r2SCAN predicts that a hydrogen interstitial in η-Sn4Au [Ccce] has an Eb of one added H atom of -0.60 eV, a partial atomic volume of a single added H atom of 8.6 Å3 and a net cell magnetic moment change ΔM for one added H atom of 0.00 μB. r2SCAN gives a hydrogen interstitial in hexagonal WTaC2 [P6_3/mmc] an Eb of one added H atom of -1.92 eV, a partial atomic volume of a single added H atom of 2.5 Å3 and a net cell magnetic moment change ΔM for one added H atom of 0.00 μB. r²SCAN+rVV10 gives a hydrogen interstitial in orthorhombic CdBaKPTe [Cmc2_1] an Eb of one added H atom of -0.65 eV, a partial atomic volume of a single added H atom of 6.9 Å3 and a net cell magnetic moment change ΔM for one added H atom of 1 μB. r2SCAN predicts that a hydrogen interstitial in inverse Heusler CoFe2Si (remark: in a cell of 16 atoms) has an Eb of one added H atom of -1.01 eV and a partial atomic volume of a single added H atom of 4.3 Å3. r2SCAN predicts that a hydrogen interstitial in hexagonal IrTaGe [P-62m] (remark: in a cell of 18 atoms) has an Eb of one added H atom of -0.53 eV and a partial atomic volume of a single added H atom of 2.6 Å3. r2SCAN predicts that a hydrogen interstitial in cubic Nb10Ca6C15 [Im-3m] has an Eb of one added H atom of 1.59 eV, a partial atomic volume of a single added H atom of 0.3 Å3 and a net cell magnetic moment change ΔM for one added H atom of -0.77 μB. r2SCAN predicts that interstitial H in skutterudite CoAs3 [Im-3] has an Eb of one added H atom of -0.95 eV, a partial atomic volume of a single added H atom of 5.7 Å3 and a net cell magnetic moment change ΔM for one added H atom of 0.94 μB. r2SCAN predicts that a hydrogen interstitial in monoclinic MoTiHf3ScN6 [C2] has an Eb of one added H atom of -1.63 eV, a partial atomic volume of a single added H atom of 3.7 Å3 and a net cell magnetic moment change ΔM for one added H atom of 0.23 μB. r2SCAN gives a hydrogen interstitial in orthorhombic GaCo2Y [Pmma] an Eb of one added H atom of 0.19 eV, a partial atomic volume of a single added H atom of 3.4 Å3, a net cell magnetic moment change ΔM for one added H atom of 1.56 μB and a net moment loss −ΔM on addition of one H atom of -1.56 μB. r2SCAN predicts that a hydrogen interstitial in tetragonal SnMg7ScY [P4/mmm] (remark: sensitive to the k-mesh) has an Eb of one added H atom of 0.89 eV. r2SCAN gives a hydrogen interstitial in orthorhombic Pd2B [Pnnm] an Eb of one added H atom of -0.61 eV, a partial atomic volume of a single added H atom of 3.4 Å3 and a net cell magnetic moment change ΔM for one added H atom of 0.00 μB. r2SCAN predicts that a hydrogen interstitial in A15 Nb3Sb (remark: in a cell of 8 atoms) has an Eb of one added H atom of 0.23 eV and a partial atomic volume of a single added H atom of 2.7 Å3. r2SCAN predicts that interstitial H in Zr11N15 [C2/m] has an Eb of one added H atom of 2.06 eV, a partial atomic volume of a single added H atom of 1.9 Å3 and a net cell magnetic moment change ΔM for one added H atom of 0.00 μB. r2SCAN gives interstitial H in TiNbC2 [R-3m] an Eb of one added H atom of -1.27 eV, a partial atomic volume of a single added H atom of 2.7 Å3 and a net cell magnetic moment change ΔM for one added H atom of 0.00 μB. r2SCAN predicts that interstitial H in Mo11TcGe12Si12 [Amm2] has an Eb of one added H atom of -1.31 eV, a partial atomic volume of a single added H atom of 4.0 Å3 and a net cell magnetic moment change ΔM for one added H atom of 0.00 μB. r2SCAN predicts that a hydrogen interstitial in skutterudite nickel triphosphide has an Eb of one added H atom of -0.63 eV, a partial atomic volume of a single added H atom of 2.7 Å3 and a net cell magnetic moment change ΔM for one added H atom of 0.00 μB. r2SCAN predicts that a hydrogen interstitial in cubic BeIr2Si [Fm-3m] has an Eb of one added H atom of -2.03 eV, a partial atomic volume of a single added H atom of 5.0 Å3 and a net cell magnetic moment change ΔM for one added H atom of 0.00 μB. r2SCAN gives a hydrogen interstitial in cubic CuNi3Si8 [Pm-3m] an Eb of one added H atom of -1.36 eV, a partial atomic volume of a single added H atom of 1.0 Å3 and a net cell magnetic moment change ΔM for one added H atom of 0.00 μB. r²SCAN+rVV10 gives interstitial H in Sn4SbTe3 [I4/mmm] an Eb of one added H atom of -0.60 eV, a partial atomic volume of a single added H atom of 11.1 Å3 and a net cell magnetic moment change ΔM for one added H atom of 0.00 μB. r2SCAN gives a hydrogen interstitial in rhombohedral NiLu2Sb2 [R3m] an Eb of one added H atom of -0.73 eV, a partial atomic volume of a single added H atom of 2.5 Å3 and a net cell magnetic moment change ΔM for one added H atom of 0.00 μB. r2SCAN gives a hydrogen interstitial in orthorhombic Fe5Mn7Ge6 [Amm2] an Eb of one added H atom of -0.27 eV, a partial atomic volume of a single added H atom of 1.0 Å3, a net cell magnetic moment change ΔM for one added H atom of -0.75 μB and a net moment loss −ΔM on addition of one H atom of 0.75 μB. PBEsol predicts that interstitial H in HfRuIrIn [F-43m] has an Eb of one added H atom of -0.58 eV, a partial atomic volume of a single added H atom of 3.8 Å3 and a net cell magnetic moment change ΔM for one added H atom of 0.00 μB. r2SCAN predicts that a hydrogen interstitial in hexagonal W18C19 [P-6] has an Eb of one added H atom of 0.75 eV, a partial atomic volume of a single added H atom of 0.8 Å3 and a net cell magnetic moment change ΔM for one added H atom of 0.00 μB. r2SCAN gives a hydrogen interstitial in orthorhombic molybdenum monoboride [Pnma] (remark: in a cell of 16 atoms) an Eb of one added H atom of -1.25 eV and a partial atomic volume of a single added H atom of 2.5 Å3. r2SCAN predicts that a hydrogen interstitial in cubic Mg3Sc [I-43m] (remark: in a cell of 16 atoms) has an Eb of one added H atom of 1.09 eV and a partial atomic volume of a single added H atom of 1.2 Å3. r2SCAN gives interstitial H in Ni4GaSi7 [I41/a] an Eb of one added H atom of -1.64 eV, a partial atomic volume of a single added H atom of 3.8 Å3 and a net cell magnetic moment change ΔM for one added H atom of 0.00 μB. BEEF-vdW predicts that interstitial H in Sc3Zr3Ni2 [Amm2] (remark: in a cell of 16 atoms) has an Eb of one added H atom of 0.80 eV and a partial atomic volume of a single added H atom of 2.9 Å3. r2SCAN gives a hydrogen interstitial in γ-Zn11Ir2 an Eb of one added H atom of -0.19 eV, a partial atomic volume of a single added H atom of 2.4 Å3 and a net cell magnetic moment change ΔM for one added H atom of 0.00 μB. r²SCAN+rVV10 predicts that a hydrogen interstitial in hexagonal BiSc5Sb4 [P6_3/mmc] has an Eb of one added H atom of -0.63 eV, a partial atomic volume of a single added H atom of 2.5 Å3 and a net cell magnetic moment change ΔM for one added H atom of 0.00 μB. r²SCAN+rVV10 predicts that a hydrogen interstitial in tetragonal Hf2SiAs3 [P-4m2] has an Eb of one added H atom of -0.58 eV, a partial atomic volume of a single added H atom of 4.5 Å3 and a net cell magnetic moment change ΔM for one added H atom of 0.00 μB. r2SCAN gives a hydrogen interstitial in purple plague (gold dialuminide) [Fm-3m] an Eb of one added H atom of -0.98 eV, a partial atomic volume of a single added H atom of 4.9 Å3 and a net cell magnetic moment change ΔM for one added H atom of 0.00 μB. r²SCAN+rVV10 predicts that a hydrogen interstitial in monoclinic In5Sc4MgTe10 [C2/m] has an Eb of one added H atom of -1.00 eV, a partial atomic volume of a single added H atom of 15.1 Å3 and a net cell magnetic moment change ΔM for one added H atom of 0.00 μB.